Calculated properties

Calculations on cyclo[CH(SiI3)CHCHCHCH] adsorbate on the Si-terminated (111) surface of CoSi2 with rev-vdW-DF2 yield a vibrational zero-point energy change accompanying adsorption of 0.01 eV, a total net Bader charge summed over the adsorbate atoms of -0.97 e, a ΔΦ_ads at an area of 1.12 nm² per adsorbate of -0.28 eV and a largest harmonic frequency of the adsorbed species of 3108 cm⁻¹.

Calculations on O2 on W(110) with rev-vdW-DF2 (remark: some starts fell apart, so it may be short-lived) yield a vibrational zero-point energy change accompanying adsorption of 0.05 eV, a total net Bader charge summed over the adsorbate atoms of -0.68 e, a ΔΦ_ads at an area of 1.14 nm² per adsorbate of 0.49 eV and a largest harmonic frequency of the adsorbed species of 1248 cm⁻¹.

With rev-vdW-DF2, we obtain for adsorbed HN(CH3)2 on Si-terminated Mo5Si3(110) a vibrational zero-point energy change accompanying adsorption of 0.07 eV, a total net Bader charge summed over the adsorbate atoms of 0.04 e, a ΔΦ_ads at an area of 1.01 nm² per adsorbate of -0.86 eV and a largest harmonic frequency of the adsorbed species of 3196 cm⁻¹.

Calculations on adsorbed AlH2Br on Al-terminated Al3Ti(110) with rev-vdW-DF2 yield a vibrational zero-point energy change accompanying adsorption of 0.05 eV, a total net Bader charge summed over the adsorbate atoms of -1.22 e, a ΔΦ_ads at an area of 1.4 nm² per adsorbate of 0.41 eV and a largest harmonic frequency of the adsorbed species of 1309 cm⁻¹.

With rev-vdW-DF2, we obtain for HCHO on Ni(111) a vibrational zero-point energy change accompanying adsorption of 0.07 eV, a total net Bader charge summed over the adsorbate atoms of -0.49 e, a ΔΦ_ads at an area of 0.85 nm² per adsorbate of -0.29 eV and a largest harmonic frequency of the adsorbed species of 2996 cm⁻¹.

Calculations on MeCpH adsorbed on Ir(211) (MeCpH: 1-methylcyclopentadiene) with rev-vdW-DF2 yield a vibrational zero-point energy change accompanying adsorption of 0.04 eV, a total net Bader charge summed over the adsorbate atoms of -0.03 e, a ΔΦ_ads at an area of 1.09 nm² per adsorbate of -0.91 eV and a largest harmonic frequency of the adsorbed species of 3096 cm⁻¹.

With rev-vdW-DF2, we obtain for C2H6 adsorbed on Si/Ti-terminated C54-TiSi2(131) (axes a < b < c) a vibrational zero-point energy change accompanying adsorption of 0.02 eV, a total net Bader charge summed over the adsorbate atoms of -0.03 e, a ΔΦ_ads at an area of 1.11 nm² per adsorbate of -0.43 eV and a largest harmonic frequency of the adsorbed species of 3022 cm⁻¹.

Calculations on adsorbed C6H6 on Si-terminated Mo3Si(110) with rev-vdW-DF2 yield a vibrational zero-point energy change accompanying adsorption of 0.02 eV, a total net Bader charge summed over the adsorbate atoms of 0.02 e, a ΔΦ_ads at an area of 1.35 nm² per adsorbate of -0.32 eV and a largest harmonic frequency of the adsorbed species of 3100 cm⁻¹.

With rev-vdW-DF2, we obtain for AlCl3 adsorbed on Al-terminated Al3Ta(110) a vibrational zero-point energy change accompanying adsorption of 0.01 eV, a total net Bader charge summed over the adsorbate atoms of -1.00 e, a ΔΦ_ads at an area of 1.4 nm² per adsorbate of 0.56 eV and a largest harmonic frequency of the adsorbed species of 449 cm⁻¹.

Calculations on cyclo[C(CH2CH3)CH2CH2CH2CH](ads) on Ru(0001) with rev-vdW-DF2 yield a vibrational zero-point energy change accompanying adsorption of -0.09 eV, a total net Bader charge summed over the adsorbate atoms of -0.23 e, a ΔΦ_ads at an area of 1.02 nm² per adsorbate of -1.25 eV and a largest harmonic frequency of the adsorbed species of 3017 cm⁻¹.

Calculations on HMe-amd adsorbed on Al/Ni-terminated NiAl(110) (HMe-amd: N,N'-dimethylacetamidine) with rev-vdW-DF2 yield a vibrational zero-point energy change accompanying adsorption of 0.05 eV, a total net Bader charge summed over the adsorbate atoms of -1.11 e, a ΔΦ_ads at an area of 0.94 nm² per adsorbate of -1.18 eV and a largest harmonic frequency of the adsorbed species of 3281 cm⁻¹.

With rev-vdW-DF2, we obtain for CH2CO on Mo(110) a vibrational zero-point energy change accompanying adsorption of 0.06 eV, a total net Bader charge summed over the adsorbate atoms of -1.16 e, a ΔΦ_ads at an area of 1.12 nm² per adsorbate of -0.08 eV and a largest harmonic frequency of the adsorbed species of 3102 cm⁻¹.

With rev-vdW-DF2, we obtain for CH2CHCHO on Cu(111) a vibrational zero-point energy change accompanying adsorption of 0.02 eV, a total net Bader charge summed over the adsorbate atoms of -0.61 e, a ΔΦ_ads at an area of 0.9 nm² per adsorbate of -0.47 eV and a largest harmonic frequency of the adsorbed species of 3087 cm⁻¹.

Calculations on the Al(CH3)2Cl adsorbate on the Al/Co-terminated CoAl(110) facet with rev-vdW-DF2 (remark: some starts fell apart, so it may be short-lived) yield a vibrational zero-point energy change accompanying adsorption of 0.01 eV, a total net Bader charge summed over the adsorbate atoms of -0.03 e, a ΔΦ_ads at an area of 0.91 nm² per adsorbate of 0.11 eV and a largest harmonic frequency of the adsorbed species of 2990 cm⁻¹.

With rev-vdW-DF2, we obtain for CH2F2 on Rh(111) a vibrational zero-point energy change accompanying adsorption of 0.01 eV, a total net Bader charge summed over the adsorbate atoms of -0.04 e, a ΔΦ_ads at an area of 1.01 nm² per adsorbate of -0.42 eV and a largest harmonic frequency of the adsorbed species of 3012 cm⁻¹.

Calculations on CH3NH2 adsorbed on N-terminated ε-TaN(10-11) with rev-vdW-DF2 yield a vibrational zero-point energy change accompanying adsorption of 0.09 eV, a total net Bader charge summed over the adsorbate atoms of 0.06 e, a ΔΦ_ads at an area of 1.12 nm² per adsorbate of -0.84 eV and a largest harmonic frequency of the adsorbed species of 3386 cm⁻¹.